{"formula": "LiCr2IO6", "sg": "R3", "xc": "PBEsol+DMFT", "largest screened d-shell local moment in the paramagnetic phase [μ_B]": 2.887, "maximum short-time (τ = 0) d-shell moment [μ_B]": 3.034}
{"formula": "BiTe₂", "sg": "C2/m", "case": "freestanding sheet, 3 layers", "xc": "HSE06+D3(BJ)", "computed E_g^dir [eV]": 0.943, "orientationally averaged effective hole mass (harmonic average) [m_0]": 0.154}
{"formula": "Ag₉Cu", "sg": "P4/mmm", "case": "(101) facet, 8.5 Å film", "xc": "HSEsol", "work function [eV]": 4.15}
{"formula": "BaScAsO₅", "sg": "C2/c", "case": "neutral vacancy on the O sublattice (site 2 of 3), 32-atom cell, from the pure elements", "xc": "MACE-MPA-0 (machine-learned potential)", "energy of formation [eV]": 2.94}
{"formula": "CsHO", "sg": "Pnma", "case": "(100) surface, 11.0 Å film", "xc": "HISS+SOC", "computed bandgap energy [eV]": 4.53}
{"formula": "CrFe₃Sb₄", "sg": "P3̄m1", "xc": "HSE06", "computed bandgap energy [eV]": 0.00}
{"formula": "La₃NbO₇", "sg": "C222₁", "case": "Sr atom occupying a La lattice site (6-fold site), 8.33% Sr", "xc": "r²SCAN", "cell parameter a [Å]": 7.794, "b lattice parameter [Å]": 11.04, "c [Å]": 7.839, "mean distance between the dopant and its 6 nearest neighbours [Å]": 2.615, "volumetric strain based on volume per atom [%]": 0.294}
{"formula": "La₂Fe₂O₃S₂", "sg": "I4/mmm", "case": "(100) facet, 7.9 Å film", "xc": "r²SCAN", "remark": "doubtful", "E_surf [J/m²]": 1.01}